Computed values

transition-state theory on r²SCAN+rVV10 gives the reaction Hf(NMe2)4 → C8H23HfN4* + H* (by C-H scission; Hf(NMe2)4 = tetrakis(dimethylamido)hafnium) at a full inhibitor layer of butanethiol (bound by BuSH → C4H9S* + H*; 4.4 per nm²) on bare Pnma-NiSi(010) (b < a, c) (10 Pa gas pressure, 1.13 nm² cell) (remark: not checked against measurements; a product has no bond to the surface, and might desorb; the slab has a lower form; with estimated vibrations) a log10 of the rate constant of the reverse reaction in s⁻¹ at 250 °C of 4.2.
optB88-vdW//r²SCAN+rVV10 predicts that H2O adsorbed on a full inhibitor layer of butanethiol (bound by BuSH + OH* → C4H9S* + H2O; 4.1 per nm²) on OH-terminated a-MoO₃ (4.1 OH/nm²) as a model for molybdenum native oxide (1.46 nm² supercell) (remark: r2SCAN+rVV10 missed its lab check on layers' densities and losses; one patch of a glass that a learned potential made) has a non-dissociative adsorption energy (negative if bound) of -0.45 eV.
rev-vdW-DF2//r²SCAN+rVV10 gives bis(acetylacetonato)dicarbonylruthenium adsorbed on a full inhibitor layer of butanethiol (bound by BuSH → C4H9S* + ½ H2; 5.7 per nm²) on clean Ru(0001) (1.57 nm² supercell) (remark: not checked against measurements) a non-dissociative adsorption energy (negative if bound) of -0.52 eV.
rev-vdW-DF2//r²SCAN+rVV10 gives the reaction NH2* + HexSH → C6H13S* + NH3 (HexSH = hexanethiol) on amorphous Si₃N₄ with 4.3×10¹⁴ cm⁻² NH₂ and 4.3×10¹⁴ cm⁻² NH (1.16 nm² supercell) (remark: not checked against measurements; its edge-sharing tetrahedra may be unusually reactive; one patch of a glass that a learned potential made; the slab has a lower form) a ΔE, separated reactants → adsorbed products of -0.90 eV and a by-product desorption energy of 0.52 eV.
transition-state theory on ωB97M-V//r²SCAN+rVV10 gives methoxo(methyl)bis(methylcyclopentadienyl)hafnium adsorbed on a full inhibitor layer of ethanol (bound by EtOH + OH* → C2H5O* + H2O; 5.9 per nm²), less one molecule per cell, on amorphous HfO2 with 6.7 OH per nm² (1.19 nm² cell, gas at 10 Pa) (remark: not checked against measurements; one patch of a glass that a learned potential made; with estimated vibrations) a log10 θeq of the intact molecule at 250 °C, neglecting reactions of -5.1.
optB88-vdW//r²SCAN+rVV10 gives the reaction Ru(chd)(CO)2* + H2 → RuH(CO)2(chd·H)* (and then RuC8H10O2 leaves to the gas) on non-crystalline Ta₂O₅ (OH coverage 4.7 nm⁻²) carrying the Ru(chd)(CO)₂* fragment of Ru(chd)(CO)₃ → Ru(chd)(CO)₂* + CO (1.27 nm² supercell) (remark: not checked against measurements; a higher saddle may lie on the way; a lower path may exist; one patch of a glass that a learned potential made; the precursor's own reaction is doubtful; the saddle may be that of another motion; the slab has a lower form) a reaction barrier from the adsorbed state of 0.82 eV and a ΔE‡ relative to the separated reactants of 0.70 eV.
optB88-vdW//r²SCAN+rVV10 predicts that the reaction Mo(CO)6 → Mo(CO)5* + CO* at a full inhibitor layer of methanethiol (bound by MeSH → CH3S* + ½ H2; 6.2 per nm²) on pristine TiN(100) (1.78 nm² supercell) (remark: not checked against measurements; from a constrained structure, not a true saddle) has a ΔE‡ relative to the separated reactants of 2.90 eV, a reaction barrier from the adsorbed state of 3.41 eV and an inhibitor-induced shift in transition-state energy (inhibited minus uninhibited surface, each at its best site) of 3.72 eV.
transition-state theory on rev-vdW-DF2//r²SCAN+rVV10 gives the reaction Ru(tmm)(CO)3 → Ru(tmm)(CO)2* + CO (Ru(tmm)(CO)3 = tricarbonyl(trimethylenemethane)ruthenium) at a full inhibitor layer of butanethiol (bound by BuSH + OH* → C4H9S* + H2O; 5.7 per nm²) on native oxide of Co metal (wurtzite CoO(0001) model, 5.7 bridging OH groups per nm²) (10 Pa gas pressure, 1.40 nm² cell) (remark: not checked against measurements; a structure isn't fully relaxed; from a constrained structure, not a true saddle; this method nearly closes the oxide's gap; with estimated vibrations) a decadic logarithm of the rate coefficient in s⁻¹ for reaction out of the adsorbed state at 250 °C of -59.1.
rev-vdW-DF2//r²SCAN+rVV10 gives the reaction Ta(NtBu)(NMe2)3 → C10H26N4Ta* + H* (by C-H scission; Ta(NtBu)(NMe2)3 = (tert-butylimido)tris(dimethylamido)tantalum) at a full inhibitor layer of aniline (bound by aniline → C6H6N* + ½ H2; 2.7 per nm²), less one molecule per cell, on clean W(110) (1.48 nm² supercell) (remark: not checked against measurements; its electronic state is in doubt) a reaction barrier from the adsorbed state of 0.73 eV.
transition-state theory on r²SCAN+rVV10 gives the reaction Hf(NMe2)4 → Hf(NMe2)3* + NMe2* (Hf(NMe2)4 = tetrakis(dimethylamido)hafnium) at a full inhibitor layer of butylphosphonic acid (bound by BuPO3H2 → PC4H10O3* + ½ H2; 4.8 per nm²) on bare Pt(111) (1.67 nm² cell, gas at 10 Pa) (remark: not checked against measurements; a surface atom is drawn up, over an unknown barrier; from a constrained structure, not a true saddle; the final products' energy is unknown; the inhibitors move aside, over an unknown barrier; with estimated vibrations) a log10(r_net / s⁻¹) per site at 150 °C, competing reactions neglected of -38.9, a log10(r_net / s⁻¹) per site at 250 °C, competing reactions neglected of -32.9 and a log10(r_net / s⁻¹) per site at 350 °C, competing reactions neglected of -28.8.
rev-vdW-DF2//r²SCAN+rVV10 predicts that the reaction SiMe3(NMe2) → C5H14NSi* + H* (by C-H scission; SiMe3(NMe2) = (dimethylamino)trimethylsilane) on clean Rh(111) (0.99 nm² supercell) (remark: r2SCAN+rVV10 missed its lab check on barriers; its electronic state is in doubt; r2SCAN+rVV10's magnetism here may be an artefact) has a reaction barrier from the adsorbed state of 0.41 eV and a ΔE‡ relative to the separated reactants of -0.77 eV.
transition-state theory on r²SCAN+rVV10 gives the reaction O-H* + WOCl4 → O-WOCl3* + HCl at a full inhibitor layer of (dimethylamino)trimethylsilane (bound by SiMe3(NMe2) + H* → SiC3H9* + C2H7N; 2.7 per nm²), less one molecule per cell, on amorphous Al2O3 with 7.2 OH per nm² (1.11 nm² cell, gas at 10 Pa) (remark: not checked against measurements; one patch of a glass that a learned potential made; the slab has a lower form; with estimated vibrations) a log10(r_net / s⁻¹) per site at 250 °C, competing reactions neglected of 4.1, a log10(r_net / s⁻¹) per site at 400 °C, competing reactions neglected of 4.0 and a log10(r_net / s⁻¹) per site at 550 °C, competing reactions neglected of 3.8.
transition-state theory on r²SCAN+rVV10 (no better than guessing on published processes) predicts that the initial uptake of dicarbonyl(methylcyclopentadienyl)(nitrosyl)molybdenum with no inhibitor on amorphous MoO3 with 4.1 OH per nm² (a model of molybdenum's native oxide) versus amorphous SiO2 with 4.1 OH per nm² (precursor at 10 Pa) (remark: this method missed its lab check on sticking probabilities; first steps on ideal surfaces, not a film's selectivity; one patch of a glass that a learned potential made; the slab has a lower form; this approach missed its lab check on selectivity; uptake on oxidised Mo is rough) has a log₁₀ of the uptake-rate ratio of oxidized Mo to SiO₂ at 150 °C of 10.9, a log₁₀ of the uptake-rate ratio of oxidized Mo to SiO₂ at 250 °C of 8.6 and a log₁₀ of the uptake-rate ratio of oxidized Mo to SiO₂ at 350 °C of 7.0.
optB88-vdW//r²SCAN+rVV10 gives (cyclopentadienyl)trimethoxohafnium adsorbed on a full inhibitor layer of aniline (bound by aniline → C6H6N* + ½ H2; 5.4 per nm²) on bare Cu(111) (1.48 nm² cell) (remark: not checked against measurements) a non-dissociative adsorption energy (negative if bound) of -0.69 eV.
transition-state theory on HSE06-D3(BJ)//r²SCAN+rVV10 gives the reaction [C2H3O2]* + Ru(cymene)(chd) → [C2H3O2]Ru(cymene)* + chd (Ru(cymene)(chd) = (1,3-cyclohexadiene)(p-cymene)ruthenium) at a full inhibitor layer of acetic acid (bound by AcOH + OH* → C2H3O2* + H2O; 3.4 per nm²) on amorphous SiO₂ with 4.1×10¹⁴ OH/cm² (10 Pa gas pressure, 1.45 nm² cell) (remark: not checked against measurements; from a constrained structure, not a true saddle; one patch of a glass that a learned potential made; the products lie above the transition state; the slab has a lower form; with estimated vibrations) a log10(r_net / s⁻¹) per site at 150 °C, competing reactions neglected of -33.4, a log10(r_net / s⁻¹) per site at 250 °C, competing reactions neglected of -26.7 and a log10(r_net / s⁻¹) per site at 350 °C, competing reactions neglected of -22.3.
r²SCAN+rVV10 gives tetrakis(dimethylamido)hafnium adsorbed on a full inhibitor layer of (dimethylamino)trimethylsilane (bound by SiMe3(NMe2) → SiC5H14N* + ½ H2; 1.9 per nm²) on bare cubic TaN(100), distorted (1.54 nm² cell) (remark: its electronic state is in doubt; the ideal slab's distortion is peculiar to this cell) a d(H_ads–Ta_surf), shortest of 2.71 Å and a Bader net charge of the adsorbate of -0.03 e.
transition-state theory on optB88-vdW//r²SCAN+rVV10 predicts that the reaction MoCl5 → MoCl4* + Cl* at a full inhibitor layer of aniline (bound by aniline → C6H6N* + ½ H2; 3.9 per nm²), less one molecule per cell, on Mo(110) surface covered by half a monolayer of oxygen on triply coordinated sites in a (2×1) pattern (10 Pa gas pressure, 1.82 nm² cell) (remark: not checked against measurements; the adsorbed precursor is ionized, so this holds only at about one per cell; the product can fall back, so it assumes a further step that takes 1 s; with estimated vibrations) has a log10(r_net / s⁻¹) per site at 250 °C, competing reactions neglected of 1.4, a log10(r_net / s⁻¹) per site at 400 °C, competing reactions neglected of -2.0 and a log10(r_net / s⁻¹) per site at 550 °C, competing reactions neglected of -4.2.
rev-vdW-DF2//r²SCAN+rVV10 gives the reaction O-H* + Hf(NEtMe)4 → O-Hf(NEtMe)3* + HNEtMe (Hf(NEtMe)4 = tetrakis(ethylmethylamido)hafnium) on Si(100)(2×1) saturated with one OH/H pair per dimer (all OH on one side of the row) (1.18 nm² supercell) (remark: not checked against measurements) a ΔE, separated reactants → adsorbed products of -2.36 eV, a reaction energy to the fully separated products, referenced to the separated reactants of -1.60 eV and a by-product desorption energy of 0.76 eV.
rev-vdW-DF2//r²SCAN+rVV10 predicts that the reaction Ru(CO)3(tmm·H)* + H2 → RuH(CO)3(tmm·H)* + H* (with that H on an atom that held the fragment) on amorphous WO3 with 4.1 OH per nm² (a model of tungsten's native oxide), carrying the product of O-H* + Ru(tmm)(CO)3 → O-Ru(CO)3(tmm·H)* (1.46 nm² supercell) (remark: not checked against measurements; one patch of a glass that a learned potential made) has a reaction barrier from the adsorbed state of 1.16 eV and a ΔE‡ relative to the separated reactants of 1.08 eV.
HSE06-D3(BJ)//r²SCAN+rVV10 gives the reaction Ru(EtCp)2 → Ru(EtCp)* + EtCp* (Ru(EtCp)2 = bis(ethylcyclopentadienyl)ruthenium) on (0001)-oriented wurtzite ZnO with a hydroxyl-terminated surface carrying 5.6 bridged OH groups/nm² (1.08 nm² supercell) (remark: r2SCAN+rVV10 missed its lab check on barriers; crowded by its periodic images; the polar slab has an unscreened field; the saddle covers only part of the step) a reaction barrier from the adsorbed state of 1.70 eV and a ΔE‡ relative to the separated reactants of 0.54 eV.
transition-state theory on optB88-vdW//r²SCAN+rVV10 predicts that the reaction CoCp(CO)2 → Co(C5H5)(CO)* + CO* (CoCp(CO)2 = dicarbonyl(cyclopentadienyl)cobalt) at a full inhibitor layer of (dimethylamino)trimethylsilane (bound by SiMe3(NMe2) → SiC5H14N* + ½ H2; 2.0 per nm²), less one molecule per cell, on clean Co(0001) (10 Pa gas pressure, 1.47 nm² cell) (remark: not checked against measurements; the product can fall back, so it assumes a further step that takes 1 s; with estimated vibrations) has a log10(r_net / s⁻¹) per site at 150 °C, competing reactions neglected of 3.2, a log10(r_net / s⁻¹) per site at 250 °C, competing reactions neglected of 2.7 and a log10(r_net / s⁻¹) per site at 350 °C, competing reactions neglected of 2.3.
rev-vdW-DF2//r²SCAN+rVV10 gives the reaction HfCp(NMe2)3 → Hf(C5H5)(NMe2)2* + NMe2* (HfCp(NMe2)3 = (cyclopentadienyl)tris(dimethylamido)hafnium) on clean WC(0001) (W-terminated) (0.88 nm² supercell) (remark: r2SCAN+rVV10 missed its lab check on barriers; crowded by its periodic images) a reaction barrier from the adsorbed state of 0.93 eV and a ΔE‡ relative to the separated reactants of -2.23 eV.